DFT results

hybrid DFT (HSE06) predicts that Br4 Rb2 Se1 (I4/mmm) (remark: without LO-TO splitting) has a highest phonon wavenumber at q = 0 (without LO–TO splitting) of 165 cm^-1.
DFT (r2SCAN) gives Au3 K1 Na2 P1 Sb1 (R3m) (under biaxial strain of +1.6% in the (0001) plane, other dimensions fixed) (remark: without LO-TO splitting) a highest phonon wavenumber at q = 0 (without LO–TO splitting) of 326 cm^-1.
HISS predicts that Cr1 Hf4 N4 Ti1 Zr2 (Imm2) has a magnetization M of 0.19 Bohr magnetons per atom.
DFT (LDA) gives Cd4SeTe3 (P4/mmm) a computed bandgap of 0.00 eV.
SevenNet-0 (machine-learned potential) gives Al1 O6 Pb2 Ta1 (Fm-3m) a cell volume per atom of 12.4 A^3/atom.
DFT (PBEsol) gives BaCaMo2N2 (P-4m2) (remark: doubtful: two programs disagree under PBEsol) an intraband plasma frequency ωp (E ∥ c) of 2.295 eV and a ρλ figure of merit for c-axis transport of 55.78 10⁻¹⁶ Ω m².
PBEsol+U predicts that rhombohedral BiFeO3 (R3c) (uniaxial strain ε = -0.5% along [0001]) has a highest spin magnetic moment among all atomic sites of 4.268 μB. Experiment gives unstrained BiFeO3 (R3c) an ordered moment of 3.8 μB (for Fe, approximate).
DFT (r2SCAN) predicts that Ti1 W3 (Ama2) (remark: doubtful) has a mean density of states in a window of roughly ±0.2 eV centred on EF of 0.866 states/eV per atom.
DFT (r2SCAN) predicts that RuRh2Al4 (Cmmm) has a mean density of states in a window of roughly ±0.2 eV centred on EF of 0.352 states/eV per atom.
DFT (r2SCAN) predicts that SrLi2GeS2Se2 (C2) (+2% biaxial strain in the (001) plane) has a lowest ω_opt(Γ) (< 0 if imaginary) of 85.28 cm^-1, a mean clamped-ion dielectric constant of 4.849 and a zero-frequency electronic refractive index (directional average) of 2.202.
MACE-MPA-0 (machine-learned potential) predicts that Co1 Mn1 Sn1 Ti1 (F-43m) (remark: without LO-TO splitting) has a highest phonon wavenumber at q = 0 (without LO–TO splitting) of 235 cm^-1.
PBEsol+SOC gives Ir3WO8 (Immm) a magnetization M of 0.00 Bohr magnetons per atom.
DFT (LDA) gives inverse perovskite Sr3SnO a maximum zone-centre phonon frequency ω_max of the modelled cell of 263.4 cm^-1.
DFT (PBEsol) gives Co1 Si1 Ta4 (I422) (uniaxial strain ε = -0.8% along [110]) a computed bandgap of 0.00 eV.
DFT (PBEsol) predicts that C3 Cr1 Si1 Ta1 (P3m1) (remark: without LO-TO splitting) has a highest phonon wavenumber at q = 0 (without LO–TO splitting) of 744 cm^-1.
DFT (PBEsol) predicts that Hf4SbC2As (P-6m2) has a cell volume per atom of 16.2 A^3/atom.